First-principles data

Calculations on Ge replacing Al near the interface of an amorphous Al₂O₃ layer on amorphous InGaZnO₄ (0.5 Å from interface 2 in a-Al₂O₃, coordinated by 4 O) with TASK (remark: one site in one model; shallow levels aren't counted) yield a stable charge state q for any EF in the a-InGaZnO₄ gap of 1 e.